[rev-vdW-DF2] reaction Ru(cymene)(tmm)* → Ru(cymene)* + tmm* on Ru(0001) precovered with 7.5 O per nm², 1.59 nm² cell, cymene: p-cymene, tmm: trimethylenemethane (remark: this method missed its lab check on clean surfaces' barriers; only an estimate, as no saddle converged): activation barrier from the adsorbed reactant = 0.21 eV